Measurements on undoped MgSiO3 (enstatite, Pbca) find a band gap of 8.8 eV (300 K, normal-incidence specular reflectance). According to DD-r2SCANH, a substitutional Se impurity at the Mg site in akimotoite (magnesium metasilicate) in R-3, #148 (site fraction 1/14) has a computed widest gap near the Fermi level of 5.615 eV and a computed gap between filled and empty levels of 5.615 eV.
At the revTPSS level, a neutral vacancy on the Pt sublattice in TiPtAl in P6_3/mmc, #194 (relative to the pure elements, supercell of 36 atoms) (remark: doubtful: it includes the strain energy of another functional's geometry) shows a formation energy of 3.28 eV.
According to DFT (PBEsol), a neutral Sc vacancy (site 2 of 2) in LaLuSc2Se6 in P3m1 (30-atom cell) has a mean outward shift of the defect site's first shell of neighbours of 0.021 Å and a largest shift of a host atom of 0.208 Å.
According to DFT (PBEsol), FeCoNi2 in P-3m1 (remark: without LO-TO splitting) has a highest zone-center phonon frequency of 298 cm⁻¹.
According to PBEsol+DMFT, a substitutional Cr impurity at the Mn site in MnRh2Al in Fm-3m, #225 (site fraction 1/8) has a largest lasting moment of a d shell in the paramagnet of 3.854 μB and a largest instantaneous moment of a d shell of 3.979 μB.
According to DFT (r2SCAN), MoCu in P4/mmm has a density of states within about 0.2 eV of the Fermi level of 0.673 states/eV per atom and a mean Fermi velocity of 5.846 10⁵ m/s.
According to HSE12, the (100) facet of SrIn2I4 in C2/m, #12 (thickness t = 18.2 Å) has an ionization potential of 6.24 eV.
At the DFT (PBEsol) level, Ag substituting for Fe in FeB in Cmcm (1 in 12) shows a lattice constant a of 2.870 Å, a lattice constant b of 7.431 Å, a lattice constant c of 2.993 Å, a mean distance from the doped site to its 7 nearest neighbours of 2.258 Å and a change in volume per atom of 3.290 %.
At the HSE06+D3(BJ) level, a neutral Cu-on-Hf antisite in Cu2HfSe3 in P2_1/m, #11 (cell size N_atoms = 24) (remark: doubtful: a missing or small moment may come from starting with too little spin, or none) shows a computed widest gap near the Fermi level of 0.767 eV, a computed gap between filled and empty levels of 0.000 eV, a net spin moment of the cell of 0.000 μB and a largest spin moment on one atom of 0.000 μB.
According to WC, a neutral vacancy on the P sublattice in SrAuP in Pmmm, #47 (cell size N_atoms = 24) has a density of states within about 0.4 eV of the Fermi level of 0.251 states/eV per atom.
At the hybrid DFT (HSE06) level, a slab model of the (010) surface of IrAsTe (approximately 12 Å thick, with S on the outermost Te sites) shows a computed band gap of 1.46 eV.
At the DFT (r2SCAN) level, a neutral C vacancy in Ca2NiC2 in P-3m1 (30-atom cell) shows a mean outward shift of the defect site's first shell of neighbours of -0.774 Å and a largest shift of a host atom of 0.926 Å.